DFT results

formula; case; theory; remark; initial-state In 1s binding-energy shift (relative to its element's mean in the defect-free film) [eV]; initial-state In 1s binding-energy shift (relative to the same atom without the defect) [eV]
amorphous form of InGaZnO4; "In atom (bonded to 5 O; 3.73 Å from the defect) at interstitial H (charge -1; as a hydroxyl; nearest metals Zn at 2.4 Å, Ga at 2.4 Å, Zn at 2.5 Å, In at 2.7 Å and In at 2.8 Å)"; r²SCAN; "not checked against measurements; a learned potential made the glass; metals trap two of the electrons, and in HSE06 such forms are almost never as stable as charge +1; without the cell's charged background, about 0.2 eV higher per unit of positive charge; with the core hole its sign may differ"; 0.34; 0.04